Calculated properties

compound	symmetry	method	per-atom electron population of the occupied Rb(4p) states	centroid of the occupied Rb 4p PDOS (E_VBM = 0) [eV]	per-atom electron population of the occupied Tl(6s) states	centroid of the occupied Tl 6s PDOS (E_VBM = 0) [eV]	per-atom electron population of the occupied Tl(6p) states	per-atom electron population of the occupied S(3p) states
RbTlS5 (rubidium thallium sulfide)	Cm	r²SCAN+rVV10	6.0	-10.73	1.9	-4.44	1.0	4.3